TaMoAs2 [Imm2] (+2% biaxial (100) strain at constant perpendicular cell length) was studied in PET-OMAD-S (machine-learned potential), where its total energy per atom referenced to zero strain equals 15.35 meV per atom and its direction-averaged in-plane stress σ_ip (positive for tension) equals 7.113 GPa. Within rVV10, Sn2PtS3Se3 [Cm] (+2% (001) biaxial strain) is found to have a total energy per atom referenced to zero strain of 6.873 meV per atom and a direction-averaged in-plane stress σ_ip (positive for tension) of 2.270 GPa. Within DFT (LDA), Cu4SnSiS6 [Cm] (-2.4% (001) biaxial strain) is found to have a total energy per atom referenced to zero strain of 11.00 meV per atom and a direction-averaged in-plane stress σ_ip (positive for tension) of -4.192 GPa. Within DFT (r2SCAN), CdAl4As4S [R3m] (+0.75% (0001) biaxial strain) is found to have a total energy per atom referenced to zero strain of 1.200 meV per atom and a direction-averaged in-plane stress σ_ip (positive for tension) of 1.141 GPa. Within DFT (PBEsol), NaAl2S3I [Cm] (-2.25% biaxial strain in the (001) plane, other dimensions held) is found to have a total energy per atom referenced to zero strain of 6.313 meV per atom and a direction-averaged in-plane stress σ_ip (positive for tension) of -1.801 GPa. Ga5PAsSb3 [R3m] (+1.5% uniaxial strain along [11-20]) was studied in r2SCAN+D4, where its total energy per atom referenced to zero strain equals 1.471 meV per atom and its uniaxial stress (tension positive) equals 1.295 GPa. Within PET-MAD-S 1.6 (machine-learned potential), β-hafnium molybdate [C2/c] (-1% (001) biaxial strain) is found to have a total energy per atom referenced to zero strain of 1.653 meV per atom and a direction-averaged in-plane stress σ_ip (positive for tension) of -2.100 GPa. ScSbNi2O6 [R3] (-1.5% biaxial (11-20) strain at constant perpendicular cell length) was studied in SevenNet-l3i5 (machine-learned potential) (remark: not the ground state), where its total energy per atom referenced to zero strain equals 6.160 meV per atom and its direction-averaged in-plane stress σ_ip (positive for tension) equals -6.040 GPa. Within BLYP+D3, silicon phosphide (SiP) [R-3m] (+2% biaxial (0001) strain at constant perpendicular cell length) is found to have a total energy per atom referenced to zero strain of 9.755 meV per atom and a direction-averaged in-plane stress σ_ip (positive for tension) of 3.383 GPa. BaAgAuF6 [C2] ([001]–[010] shear strain: +4.5%) was studied in DFT (PBEsol), where its total energy per atom referenced to zero strain equals 0.382 meV per atom and its shear stress σ_s equals 0.163 GPa. KSnFI2 [P21/m] (-1.5% (001) biaxial strain) was studied in DFT (LDA), where its total energy per atom referenced to zero strain equals 1.417 meV per atom and its direction-averaged in-plane stress σ_ip (positive for tension) equals -0.529 GPa. Within DFT (r2SCAN), In2BiSbS6 [Pmn21] (-0.75% (100) biaxial strain) is found to have a total energy per atom referenced to zero strain of 0.490 meV per atom and a direction-averaged in-plane stress σ_ip (positive for tension) of -0.419 GPa. Within DFT (PBEsol), Ba2Sb [I4/mmm] (-1% axial strain in the [110] direction) is found to have a total energy per atom referenced to zero strain of 0.531 meV per atom and a uniaxial stress (tension positive) of -0.422 GPa. MgZnO2 [R3m] (-1.5% (0001) biaxial strain) was studied in PET-OMAD-S (machine-learned potential), where its total energy per atom referenced to zero strain equals 4.098 meV per atom and its direction-averaged in-plane stress σ_ip (positive for tension) equals -3.726 GPa. Mg2OS [Pmmn] (+0.8% biaxial strain in the (001) plane) was studied in r2SCAN+D3(BJ), where its total energy per atom referenced to zero strain equals 1.131 meV per atom and its direction-averaged in-plane stress σ_ip (positive for tension) equals 1.778 GPa. orthorhombic cesium lead bromide (+1.6% [010] uniaxial strain, lateral dimensions fixed) was studied in PET-MAD-S 1.6 (machine-learned potential), where its total energy per atom referenced to zero strain equals 0.871 meV per atom and its uniaxial stress (tension positive) equals 0.448 GPa. Sr3Sc2O5S [P4/mmm] (+0.75% (001) biaxial strain) was studied in DFT (r2SCAN), where its total energy per atom referenced to zero strain equals 1.360 meV per atom and its direction-averaged in-plane stress σ_ip (positive for tension) equals 1.772 GPa. Na2CdSTe [P3m1] (+1.12% shear strain between [1-100] and [0001]) was studied in DFT (r2SCAN), where its total energy per atom referenced to zero strain equals 0.154 meV per atom and its shear stress σ_s equals 0.167 GPa. MgBe2SeS2 [Cc] (+2.4% [001] uniaxial strain, lateral dimensions fixed) was studied in r2SCAN+D4, where its total energy per atom referenced to zero strain equals 4.145 meV per atom and its uniaxial stress (tension positive) equals 3.115 GPa. LiCa2AgBr6 [R3] (+4.5% axial strain in the [1-100] direction) was studied in DFT (r2SCAN), where its total energy per atom referenced to zero strain equals 4.086 meV per atom and its uniaxial stress (tension positive) equals 0.996 GPa. β-bismuth tetratitanate (+1% axial strain in the [010] direction) was studied in DFT (r2SCAN), where its total energy per atom referenced to zero strain equals 0.934 meV per atom and its uniaxial stress (tension positive) equals 2.461 GPa. Li2Ga2Se3Te [C2] (-1% (010) biaxial strain) was studied in DFT (r2SCAN), where its total energy per atom referenced to zero strain equals 0.898 meV per atom and its direction-averaged in-plane stress σ_ip (positive for tension) equals -0.590 GPa. Within DFT (r2SCAN), kesterite copper zinc germanium sulfide (+3% (100) biaxial strain) is found to have a total energy per atom referenced to zero strain of 10.16 meV per atom and a direction-averaged in-plane stress σ_ip (positive for tension) of 2.869 GPa. zircon-type lutetium orthovanadate (+1.6% (001) biaxial strain) was studied in DFT (r2SCAN), where its total energy per atom referenced to zero strain equals 5.333 meV per atom and its direction-averaged in-plane stress σ_ip (positive for tension) equals 4.035 GPa. KAg2SbSe4 [I-42m] (-1% (100) biaxial strain) was studied in r2SCAN-L, where its total energy per atom referenced to zero strain equals -7.061 meV per atom and its direction-averaged in-plane stress σ_ip (positive for tension) equals 0.306 GPa. Within Stillinger-Weber (force field), Zn4SSe3 [Cm] (-1.5% biaxial strain in the (001) plane, other dimensions held) is found to have a total energy per atom referenced to zero strain of 5.358 meV per atom and a direction-averaged in-plane stress σ_ip (positive for tension) of -2.700 GPa. epsilon-Bi2O3 [Pccn] (-1.5% biaxial strain in the (100) plane) was studied in DFT (LDA), where its total energy per atom referenced to zero strain equals 2.282 meV per atom and its direction-averaged in-plane stress σ_ip (positive for tension) equals -1.468 GPa. Within DFT (r2SCAN), lithium peroxide (LiO) [C2/m] (-2.4% axial strain in the [010] direction) is found to have a total energy per atom referenced to zero strain of 1.965 meV per atom and a uniaxial stress (tension positive) of -2.314 GPa. Within DFT (PBEsol), silver aluminum selenide (AgAlSe2) [P-4m2] (+1.5% (001) biaxial strain) is found to have a total energy per atom referenced to zero strain of 1.928 meV per atom and a direction-averaged in-plane stress σ_ip (positive for tension) of 0.852 GPa. PdTl2F6 [Fm-3m] (-2.25% uniaxial strain along [110]) was studied in DFT (LDA), where its total energy per atom referenced to zero strain equals 0.810 meV per atom and its uniaxial stress (tension positive) equals -0.632 GPa. Within r2SCAN+rVV10, PbCdSn2Se4 [C2/m] (-1.5% (010) biaxial strain) is found to have a total energy per atom referenced to zero strain of 3.545 meV per atom and a direction-averaged in-plane stress σ_ip (positive for tension) of -1.467 GPa. α-lead(II) oxide [P4/nmm] (-1.5% (110) biaxial strain) was studied in r2SCAN+rVV10, where its total energy per atom referenced to zero strain equals 2.808 meV per atom and its direction-averaged in-plane stress σ_ip (positive for tension) equals -1.569 GPa.